Simulation summary

* monoclinic strontium platinum phosphide (SrPtP₂) (space group P2/m), constrained to the SrPtAs₂ lattice: GGA-PBEsol (remark: without LO-TO splitting) highest Γ-point phonon frequency 318 1/cm
* Sc2InYN4 (space group Cmmm): r²SCAN CBM effective mass 0.34 m_e
* trigonal Hg₂Se₃TeZn₂ (space group P3m1): N12-SX cell volume per atom 27.7 A^3/atom
* monoclinic lead zirconium titanium oxide (Pb₂ZrTiO₆) (space group Pm): HSE theoretical energy band gap 3.90 eV